First-principles data

| Formula | Symmetry | Method | Remark | Result |
|---|---|---|---|---|
| In2Ga3P4As | Imm2 | DFT (PBEsol) | - | directionally averaged hole effective mass (harmonic mean) 0.155 m0; G<sub>VRH</sub> 40.87 GPa; E<sub>Hill</sub> 103.5 GPa; Poisson's ratio ν<sub>H</sub> in the Hill approximation 0.266; empirical Vickers hardness estimate 6.171 GPa |
| Cu<sub>4</sub>CoSn<sub>2</sub>S<sub>7</sub> | C2 | r2SCAN meta-GGA | not the ground state; doubtful: the gap is so narrow that the bands may be inverted | electron effective mass 0.07 m0 |